First-principles data

LDA predicts that CsRbNaAlH$_{6}$ (F$\bar{4}$3m) (ε$_{biax}$ = +1% in the (001) plane, all other strains zero) has a strain-induced change in total energy of 0.651 meV atom⁻¹ and a direction-averaged in-plane stress σ$_{ip}$ (positive for tension) of 0.727 GPa.

GGA-PBEsol gives K$_{2}$SrSiO$_{4}$ (I$\bar{4}$2m) a softest optical mode frequency at q = 0 (negative if unstable) of 13.28 cm-1, a direction-averaged optical dielectric constant of 2.889, a mean long-wavelength refractive index of 1.700 and a signed birefringence (n$_{ε}$ − n$_{ω}$) of 0.059.

BEEF-vdW predicts that AgCuSb (F-43m) (-1.5% biaxial strain in the (001) plane) has a volume of 21 A^3/atom.

HSE06 gives HfTaTi$_{2}$N$_{4}$ (Pmm2) a formation energy of -1.6 eV per atom.